Within HSE06, an N atom (bonded to 1 H at 1.02 Å and 3 Si at 1.82 to 1.88 Å; 5.2 Å into the amorphous Si3N4 from the interface) in a stack of (111)Si/Si3N4 structure (remark: one small model of the interface) is found to have an IAO-derived net atomic charge q(N) in the ground state of -0.91 e. Within HSE06, an added N atom (bonded to 1 O at 1.21 Å, 1 Ga at 2.05 Å and 1 In at 2.33 Å; 2.7 Å into the amorphous InGaZnO4 from the interface) at an O vacancy with added N (charge +3; spin moment 2 μB; 2.7 Å into the amorphous InGaZnO4 from the interface) in a stack of a-Al2O3 on a-InGaZnO4 (remark: one small model of the interface; includes a wider rearrangement of the stack; atoms move off their sites) is found to have an IAO-derived net atomic charge q(N) in the ground state of -0.15 e. Within HSE06, an N atom (bonded to 4 Ga at 1.94 to 1.96 Å; 6.2 Å into the GaN from the interface) in a stack of SiO2 on (1-100) GaN (remark: one small model of the interface) is found to have an IAO-derived net atomic charge q(N) in the ground state of -0.85 e. An N atom (bonded to 3 Si at 1.68 to 1.73 Å; 6.8 Å into the amorphous Si3N4 from the interface) in a stack of structural model 2 of the SiO2 film on Si3N4 was studied in HSE06 (remark: one small model of the interface), where its IAO-derived net atomic charge q(N) in the ground state equals -1.14 e.